Calculations on V_O with added N near the a-Al2O3/a-InGaZnO4 interface (2.4 Å into the amorphous InGaZnO4 from interface 1) with HISS (remark: one site in one model; a nearby site is lower; a lower state of another sort isn't counted; a lower structure may be missing; includes a wider rearrangement of the stack; not checked against measurements) yield a reaction energy of passivation with N2 as the atomic reservoir, EF at midgap of amorphous InGaZnO4 (negative if exothermic) of -1.50 eV and a passivation reaction energy at the midgap Fermi level of amorphous InGaZnO4, NH3 consumed and 3/2 H2 formed (negative if exothermic) of -0.28 eV. With DFT (r2SCAN), we obtain for an O vacancy with added N near the interface of amorphous ZrO2 on amorphous SiO2 (1.2 Å into the amorphous ZrO2 from interface 1) (remark: one site in one model; the defect moves or rebonds away from this site; a lower structure may be missing; not checked against measurements) a reaction energy of passivation with N2 as the atomic reservoir, EF at midgap of amorphous ZrO2 (negative if exothermic) of 1.77 eV and a passivation reaction energy at the midgap Fermi level of amorphous ZrO2, NH3 consumed and 3/2 H2 formed (negative if exothermic) of 2.76 eV. Calculations on V_O with added N near the a-HfO2/a-In2O3 interface (6.5 Å into the amorphous In2O3 from interface 1) with HISS (remark: one site in one model; a lower structure may be missing; the defect moves or rebonds away from this site; includes a wider rearrangement of the stack; an unsure charge correction; its depth differs with its charge; not checked against measurements) yield a reaction energy of passivation with N2 as the atomic reservoir, EF at midgap of amorphous In2O3 (negative if exothermic) of -4.59 eV and a passivation reaction energy at the midgap Fermi level of amorphous In2O3, NH3 consumed and 3/2 H2 formed (negative if exothermic) of -3.36 eV. Calculations on V_O with added N near the a-Al2O3/a-InGaZn4O7 interface (0.2 Å into the amorphous InGaZn4O7 from interface 2) with DFT (r2SCAN) (remark: one site in one model; a lower structure may be missing; includes a wider rearrangement of the stack; not checked against measurements) yield a reaction energy of passivation with N2 as the atomic reservoir, EF at midgap of amorphous InGaZn4O7 (negative if exothermic) of 1.31 eV and a passivation reaction energy at the midgap Fermi level of amorphous InGaZn4O7, NH3 consumed and 3/2 H2 formed (negative if exothermic) of 2.30 eV.